When CaAl3GeS5 (space group P-3m1) is calculated with r2SCAN (remark: the crystal is unstable), the ΔE$_{rxn}$ for S(s) loss is 1.93 eV per S atom.
When Ba2P2PoS5 (space group P-1) is calculated with r2SCAN+rVV10 (remark: the crystal is unstable), the ΔE$_{rxn}$ for S(s) loss is 0.87 eV per S atom.
We ran r2SCAN+rVV10 on AcTh$_{2}$PS$_{4}$ (space group No. 14) (remark: the crystal is unstable) and found that its ΔE$_{rxn}$ for S(s) loss is 1.87 eV per S atom.
We ran r2SCAN+rVV10 on K$_{2}$TiS$_{3}$ (space group No. 63) and found that its ΔE$_{rxn}$ for S(s) loss is 1.60 eV per S atom and its first-step mass loss due to S release is 5.6 %.
We ran r2SCAN+rVV10 on P4S6 (space group P21/m) (remark: the crystal is unstable) and found that its ΔE$_{rxn}$ for S(s) loss is 0.25 eV per S atom.
We ran r2SCAN+rVV10 on K$_{3}$VS$_{4}$ (tripotassium tetrathiovanadate) (space group No. 217) (remark: the crystal is unstable) and found that its ΔE$_{rxn}$ for S(s) loss is 1.03 eV per S atom.
We ran r2SCAN+rVV10 on K$_{2}$ZrSnS$_{4}$ (space group No. 13) and found that its ΔE$_{rxn}$ for S(s) loss is 1.11 eV per S atom and its first-step mass loss due to S release is 7.7 %.
When perovskite barium zirconium trisulfide (space group No. 62) is calculated with r2SCAN+rVV10, the ΔE$_{rxn}$ for S(s) loss is 2.05 eV per S atom and the first-step mass loss due to S release is 6.6 %.